DFT results

Formula	Case	Functional	Remark	Result
lone zirconium (Zr) atom on free-standing monolayer h-BN with a six-atom vacancy (one ring) singly H-terminated at each of 6 rim atoms	-	HSE06+rVV10 on r²SCAN+rVV10 geometries	not checked against measurements	ΔE‡ for passage through the sheet, relative to the landing site 0.31 eV
0.781 at.% Ge-substituted Si (Fd-3m, impurity density 3.9×10²⁰ cm⁻³)	neutral dopants in a periodic supercell, undoped r2SCAN lattice parameters, without SOC	DFT (r2SCAN)	the same calculation in HSE06 missed its lab check	calculated bandgap shift upon doping, measured between the host-like band edges -0.003 eV